Computed values

## gas-phase reaction Ni(CO)3(PEt3) → Ni(CO)3 + PEt3
PBE0-D3(BJ) results
Ni-P distance to the leaving ligand in the reactant: 2.204 Å
total Wiberg-Mayer bond order to the leaving ligand: 0.30
relaxed force constant of the bond that breaks: 133 N/m
Bader charge on the leaving ligand in the reactant: 0.25 e
electronic dissociation energy to unrelaxed fragments: 193 kJ/mol